{"formula": "Pd2CuSn", "sg": "Pmma", "xc": "r2SCAN", "electron occupation of the 4d subshell per palladium atom": 9.4, "occupied Pd 4d band center relative to the Fermi level [eV]": -3.26, "electron occupation of the 3d subshell per copper atom": 9.8, "occupied Cu 3d band center relative to the Fermi level [eV]": -3.05, "electron occupation of the 5s subshell per tin atom": 1.4, "occupied Sn 5s band center relative to the Fermi level [eV]": -8.12}
{"formula": "C12H12N2O2", "sg": "C2/c", "xc": "r2SCAN+rVV10", "electron occupation of the 2p subshell per carbon atom": 2.8, "occupied C 2p band centre relative to the VBM [eV]": -5.13, "electron occupation of the 1s subshell per hydrogen atom": 0.7, "occupied H 1s band centre relative to the VBM [eV]": -5.60, "electron occupation of the 2p subshell per oxygen atom": 4.5, "occupied O 2p band centre relative to the VBM [eV]": -2.50}
{"formula": "triclinic C22H16F6O2S2", "sg": "P-1, #2", "xc": "r2SCAN+rVV10", "electron occupation of the 2p subshell per carbon atom": 2.6, "occupied C 2p band centre relative to the VBM [eV]": -5.54, "electron occupation of the 1s subshell per hydrogen atom": 0.7, "occupied H 1s band centre relative to the VBM [eV]": -6.08, "electron occupation of the 2p subshell per oxygen atom": 4.2, "occupied O 2p band centre relative to the VBM [eV]": -4.95}
{"formula": "tetragonal LaNNiP", "sg": "P4/nmm, #129", "xc": "r2SCAN", "electron occupation of the 5d subshell per lanthanum atom": 1.8, "occupied La 5d band center relative to the Fermi level [eV]": -3.51, "electron occupation of the 4f subshell per lanthanum atom": 0.2, "occupied La 4f band center relative to the Fermi level [eV]": -2.51, "electron occupation of the 3d subshell per nickel atom": 8.9, "occupied Ni 3d band center relative to the Fermi level [eV]": -2.53}
{"formula": "monoclinic Cs2HfLi2S4", "sg": "C2/m, #12", "xc": "r2SCAN", "electron occupation of the 5p subshell per cesium atom": 5.9, "occupied Cs 5p band centre relative to the VBM [eV]": -8.17, "electron occupation of the 5d subshell per hafnium atom": 2.5, "electron occupation of the 3p subshell per sulfur atom": 5.1, "occupied S 3p band centre relative to the VBM [eV]": -1.62}
{"formula": "Ba2CuAu3Bi4", "sg": "P-4m2", "xc": "r2SCAN+rVV10", "electron occupation of the 6s subshell per bismuth atom": 1.9, "occupied Bi 6s band center relative to the Fermi level [eV]": -11.15, "electron occupation of the 6p subshell per bismuth atom": 3.9, "occupied Bi 6p band center relative to the Fermi level [eV]": -3.03}
{"formula": "monoclinic P7Pb", "sg": "P2_1/c, #14", "xc": "r2SCAN", "electron occupation of the 6s subshell per lead atom": 1.9, "occupied Pb 6s band centre relative to the VBM [eV]": -7.73, "electron occupation of the 6p subshell per lead atom": 1.8, "occupied Pb 6p band centre relative to the VBM [eV]": -3.14, "electron occupation of the 3p subshell per phosphorus atom": 3.3, "occupied P 3p band centre relative to the VBM [eV]": -4.24}
{"formula": "orthorhombic La2Se5", "sg": "Cmcm, #63", "xc": "r2SCAN+rVV10", "electron occupation of the 5d subshell per lanthanum atom": 1.9, "electron occupation of the 4f subshell per lanthanum atom": 0.2, "occupied La 4f band center relative to the Fermi level [eV]": -1.87, "electron occupation of the 4p subshell per selenium atom": 4.3, "occupied Se 4p band center relative to the Fermi level [eV]": -2.68}
{"formula": "trigonal IrLaMgO6", "sg": "P312, #149", "xc": "r2SCAN", "electron occupation of the 5d subshell per lanthanum atom": 1.0, "occupied La 5d band center relative to the Fermi level [eV]": -3.26, "electron occupation of the 4f subshell per lanthanum atom": 0.2, "occupied La 4f band center relative to the Fermi level [eV]": -2.19, "electron occupation of the 5d subshell per iridium atom": 5.8, "occupied Ir 5d band center relative to the Fermi level [eV]": -5.73}
{"formula": "orthorhombic C2CoYb", "sg": "Amm2, #38", "xc": "r2SCAN", "electron occupation of the 2p subshell per carbon atom": 3.2, "occupied C 2p band center relative to the Fermi level [eV]": -5.10}
{"formula": "rhombohedral Cl6Hg2LiNa", "sg": "R-3, #148", "xc": "r2SCAN+rVV10", "electron occupation of the 5d subshell per mercury atom": 9.9, "occupied Hg 5d band centre relative to the VBM [eV]": -5.06, "electron occupation of the 3p subshell per chlorine atom": 5.6, "occupied Cl 3p band centre relative to the VBM [eV]": -1.28}
{"formula": "orthorhombic In5Pd3Y2", "sg": "Cmc2_1, #36", "xc": "r2SCAN", "electron occupation of the 4d subshell per yttrium atom": 2.0, "occupied Y 4d band center relative to the Fermi level [eV]": -2.28, "electron occupation of the 4d subshell per palladium atom": 9.3, "occupied Pd 4d band center relative to the Fermi level [eV]": -3.33, "electron occupation of the 5s subshell per indium atom": 1.1, "occupied In 5s band center relative to the Fermi level [eV]": -5.83}
{"formula": "trigonal H2O6P2U", "sg": "P-3m1, #164", "xc": "r2SCAN+rVV10", "electron occupation of the 6d subshell per uranium atom": 1.4, "occupied U 6d band centre relative to the VBM [eV]": -6.18, "electron occupation of the 5f subshell per uranium atom": 2.7, "occupied U 5f band centre relative to the VBM [eV]": -1.19, "electron occupation of the 1s subshell per hydrogen atom": 1.0, "occupied H 1s band centre relative to the VBM [eV]": -6.32}
{"formula": "orthorhombic GeMn2Pd5", "sg": "Pbam, #55", "xc": "r2SCAN", "electron occupation of the 4p subshell per germanium atom": 2.9, "occupied Ge 4p band center relative to the Fermi level [eV]": -4.39}
{"formula": "orthorhombic As3K5O10", "sg": "P2_12_12_1, #19", "xc": "r2SCAN", "electron occupation of the 3p subshell per potassium atom": 6.0, "occupied K 3p band centre relative to the VBM [eV]": -11.22, "electron occupation of the 4s subshell per arsenic atom": 0.5, "occupied As 4s band centre relative to the VBM [eV]": -7.89, "electron occupation of the 4p subshell per arsenic atom": 1.3, "occupied As 4p band centre relative to the VBM [eV]": -4.15}
{"formula": "tetragonal GaRu4Zr3", "sg": "P4/mmm, #123", "xc": "r2SCAN", "electron occupation of the 4p subshell per gallium atom": 2.1, "occupied Ga 4p band center relative to the Fermi level [eV]": -3.58}